Calculated properties

PBE+D3(BJ) predicts that a nanosheet of alpha-gallium germanium telluride (2-layer-thick film) has an E$_{vac}$ − E$_{CBM}$ of 4.14 eV.
rev-vdW-DF2 predicts that a nanosheet of GeBi$_{2}$Te$_{4}$ in No. 160 (1L nanosheet) (remark: doubtful) has an E$_{vac}$ − E$_{CBM}$ of 5.04 eV.
PBE gives the (100) surface of Cd5Se3Te2 in Imm2 (4.5 Å film) an E$_{vac}$ − E$_{CBM}$ of 3.71 eV.
PBEsol gives the (010) surface of Si$_{2}$GeN$_{4}$ in No. 11 (7.5 Å thick film) an E$_{vac}$ − E$_{CBM}$ of 5.11 eV.